Calculated properties

r²SCAN run on La2RhAl4Ge2 (I4/mmm) finished: volumetric mass density = 5.61 g cm⁻³, energy above the convex hull of competing phases = 3 meV per atom, crystal binding energy relative to isolated atoms = 4.76 eV per atom, electronic density of states at the Fermi level N(E_F) = 0.36 per eV per atom
r²SCAN run on GaPt₈ (I4/mmm) finished: volumetric mass density = 19.90 g cm⁻³, energy above the convex hull of competing phases = 8 meV per atom, crystal binding energy relative to isolated atoms = 5.57 eV per atom, electronic density of states at the Fermi level N(E_F) = 1.00 per eV per atom